{"formula": "hafnia (HfO2)", "sg": "Pca21", "case": "titanium on the hafnium site (Ti(Hf))", "xc": "HSE06", "ZPL position for hole capture by a center of charge -1 [eV]": 3.58, "lattice reorganization energy λ (h⁺ capture, initial q = -1) [eV]": 1.05, "average phonon energy for hole capture in charge state -1 [meV]": 70, "lower bound to the Huang-Rhys S factor for hole capture at a centre in charge state -1": 15.1, "ΔE_b (classical, nonradiative hole capture, q = -1) [eV]": 1.52, "peak emission energy E_em for hole capture at charge -1 (if radiative) [eV]": 2.53}
{"formula": "cubic perovskite cesium calcium fluoride", "case": "cesium vacancy (V(Cs))", "xc": "r2SCAN with HSE06 band edges", "remark": "further charges may be stable", "zero-phonon energy for electron capture at a centre of charge 0 [eV]": 7.29, "structural relaxation energy after a defect of charge 0 captures an electron [eV]": 2.91, "mean phonon energy ħω for electron capture at q = 0 [meV]": 44, "lower-bound estimate of the Huang–Rhys parameter S for electron trapping in charge state 0": 65.9, "classical electron capture barrier for charge state 0 [eV]": 1.64, "emission maximum assuming radiative electron capture by a center of charge 0 [eV]": 4.38}